{"compound": "VOBr", "space_group": "Pmmn", "method": "HSE06+D3(BJ)", "largest atomic spin magnetic moment [Bohr magnetons]": 1.881}
{"compound": "InAl2PAs2", "space_group": "I-4m2", "system": "-3% uniaxial strain along [110]", "method": "TM", "theoretical electronic band gap [eV]": 1.09}
{"compound": "Hf2WSb", "space_group": "P4/mmm, tetragonal", "method": "PET-OMat-S (machine-learned potential)", "C44 [GPa]": 48.75, "Voigt-Reuss-Hill Poisson ratio ν_VRH": 0.333, "polycrystalline longitudinal sound velocity [km s⁻¹]": 3.891, "shear sound speed (polycrystalline) [km s⁻¹]": 1.946, "Debye temperature derived from elastic moduli [K]": 239.2}
{"compound": "La3YPd4O10", "space_group": "Pm, monoclinic", "method": "DFT-PBEsol", "CBM effective mass [m_e]": 1.24}
{"compound": "MnCo2AuN", "space_group": "P4/mmm", "method": "DFT-PBEsol", "shear sound speed (polycrystalline) [km s⁻¹]": 2.842, "Debye temperature derived from elastic moduli [K]": 424.0}
{"compound": "WPtAg", "space_group": "P4/nmm", "system": "+2.4% biaxial strain in the (001) plane", "method": "HSEsol", "density of electronic states g(E) within roughly 0.2 eV on either side of the Fermi level [states/eV per atom]": 0.337, "strain energy E_s [meV/atom]": 19.57, "average in-plane stress (tensile positive) [GPa]": 8.501}
{"compound": "TaNb3Mo3Al", "space_group": "R3, rhombohedral", "method": "DFT-r2SCAN", "mean atomic volume [A^3/atom]": 16.8}
{"compound": "NaAlSeS", "space_group": "C2, monoclinic", "method": "DFT-PBEsol", "CBM effective mass [m_e]": 0.23}
{"compound": "La3Fe6Si2Ge", "space_group": "C2/m, monoclinic", "method": "DFT-PBEsol", "remark": "doubtful: it relaxed to a cell whose proportions differ from the given one's by over 8%", "ΔH_f [eV atom⁻¹]": -0.35}
{"compound": "K2NiF4-type dicalcium silicate", "method": "r2SCAN+D3(BJ)", "min. optical phonon freq. at Γ (imag. as negative) [cm^-1]": 206.7, "average ε_∞": 3.498, "n_avg (long-wavelength limit, mean over directions)": 1.870, "refractive index difference n_e − n_o": 0.007, "experimental value": "Ca2SiO4 (larnite, P21/c): size of the birefringence = 0.023 (at 589 nm); Ca2SiO4 (β (larnite), P21/c): refractive index = 1.715 (at 589 nm)"}
{"compound": "ScZrAu6", "space_group": "P4/mmm, tetragonal", "system": "at the lattice parameters of ScZrRh6", "method": "DFT-HSE06", "density of electronic states g(E) within roughly 0.2 eV on either side of the Fermi level [states/eV per atom]": 0.605}
{"compound": "NaTbO2", "space_group": "I4_1/amd, tetragonal", "method": "DFT-r2SCAN", "ΔH_f [eV atom⁻¹]": -3.05}
{"compound": "KCdSb", "space_group": "P6_3/mmc, hexagonal", "method": "DFT-r2SCAN", "mean atomic volume [A^3/atom]": 34.6}
{"compound": "Fe2AlGa3", "space_group": "C2, monoclinic", "method": "SevenNet-0 (machine-learned potential)", "remark": "doubtful: it relaxed to a cell whose proportions differ from the given one's by over 8%", "bulk elastic modulus [GPa]": 120}
{"compound": "Mg2Cd2SeS3", "space_group": "P1, triclinic", "method": "OFR2", "mean atomic volume [A^3/atom]": 23.4}
{"compound": "Cd3ZnSe4", "space_group": "R3m", "system": "on the lattice of Cd3ZnS4", "method": "r2SCAN+D4", "average ε_∞": 6.435, "n_avg (long-wavelength limit, mean over directions)": 2.537}
{"compound": "GeSiO4", "space_group": "Cmmm, orthorhombic", "system": "shear strain of +4.5% between the [001] and [100] directions", "method": "DFT-r2SCAN", "min. optical phonon freq. at Γ (imag. as negative) [cm^-1]": 193.4, "mean κ_lat (T = 300 K) [W m-1 K-1]": 52.26, "κ_l,avg (300 K, no isotope scattering) [W m-1 K-1]": 54.83}
{"compound": "Au4AgIn", "space_group": "C2/m", "method": "PET-OMAD-S (machine-learned potential)", "min. optical phonon freq. at Γ (imag. as negative) [cm^-1]": 54.84}
{"compound": "ZrTi3Ag2Cu2", "space_group": "I4mm, tetragonal", "method": "PET-OMat-S (machine-learned potential)", "bulk elastic modulus [GPa]": 112}
{"compound": "In5P4Sb", "space_group": "Imm2, orthorhombic", "system": "(100) biaxial strain, ε = -3.6%", "method": "DFT-r2SCAN", "min. optical phonon freq. at Γ (imag. as negative) [cm^-1]": 40.54}
{"compound": "Mg2Sb2O7", "space_group": "C2/m, monoclinic", "method": "DFT-PBEsol", "min. optical phonon freq. at Γ (imag. as negative) [cm^-1]": 27.21, "average ε_∞": 3.554, "n_avg (long-wavelength limit, mean over directions)": 1.885}
{"compound": "Zn6HgS6Se", "space_group": "R3m, rhombohedral", "method": "PET-OMat-S (machine-learned potential)", "ΔH_f [eV atom⁻¹]": -0.69}
{"compound": "Mg3Zn2O5", "space_group": "R-3m, rhombohedral", "method": "PET-OMAD-S (machine-learned potential)", "remark": "without LO-TO splitting", "highest optical phonon frequency at Γ [cm^-1]": 651}
{"compound": "In5Al3Sb8", "space_group": "R3m, rhombohedral", "method": "PET-MAD-S 1.6 (machine-learned potential)", "remark": "without LO-TO splitting", "highest optical phonon frequency at Γ [cm^-1]": 315}
{"compound": "Ge5SSe3Te", "space_group": "R3m, rhombohedral", "method": "HSEsol", "theoretical direct band gap [eV]": 0.638}
{"compound": "Ti2Al3", "space_group": "C2/m, monoclinic", "method": "PBEsol+DMFT", "largest paramagnetic-state d-shell local moment at long times [Bohr magnetons]": 0.245, "largest unscreened (instantaneous) d-shell local moment [Bohr magnetons]": 1.672, "quasiparticle mass enhancement factor m*/m_b": 1.239}
{"compound": "Ga2AlBP4", "space_group": "P3m1", "method": "SCAN", "theoretical direct band gap [eV]": 1.010}
{"compound": "In4AlGaN6", "space_group": "Pm, monoclinic", "system": "+2% axial strain in the [100] direction", "method": "DFT-PBEsol", "mean atomic volume [A^3/atom]": 13.9}
{"compound": "InSbTe2", "space_group": "P4/mmm, tetragonal", "method": "DFT-PBEsol", "bulk elastic modulus [GPa]": 52}
{"compound": "YZn3Co2", "space_group": "Cmmm, orthorhombic", "method": "PBEsol+SOC", "net spin moment [μB/atom]": 0.31}
{"compound": "MgCuAl", "space_group": "I4mm, tetragonal", "method": "DFT-r2SCAN", "basal-plane resistivity scaling figure of merit (ρ_0λ) [10⁻¹⁶ Ω m²]": 9.870, "product of resistivity and electron mean free path along the c direction [10⁻¹⁶ Ω m²]": 9.092}
{"compound": "Nb4RuAlC2", "space_group": "P-6m2", "method": "DFT-HSE06", "ΔH_f [eV atom⁻¹]": -0.58}